First-principles data

Within r²SCAN, Cr₄S₅ (Cmcm) is found to have a volume per atom of 16.7 Å³ per atom.

Within G0W0 with the Bethe-Salpeter equation (from r²SCAN), MgB2O4 (I-4) is found to have a G0W0-BSE energy of the first direct exciton of 9.84 eV and a calculated binding energy of the exciton associated with the optical gap of 0.66 eV.

Ag₃ScGeO₅ (Cm) was studied in r²SCAN, where its volume per atom equals 13.0 Å³ per atom.

Zr₉Ni₉Al₂Si₇ (P6̄m2) was studied in r²SCAN, where its modulus of elasticity in shear equals 81 GPa and its E-modulus equals 208 GPa.

Within r²SCAN, ZnIn₂GeN₄ (Pna2₁) is found to have an E_f of -0.20 eV per atom.

Within r²SCAN, Fe₅Ta₃O₁₅(111) (C2/c) is found to have an E_surf of 0.90 J/m2.

Within r²SCAN, Fe₉Al₁₃Ge₂ (P2/m) is found to have a magnetic moment per atom of 0.00 μB/atom.

InHfPSe6 (P-1) was studied in r²SCAN+rVV10, where its magnetic moment per atom equals 0.00 μB/atom.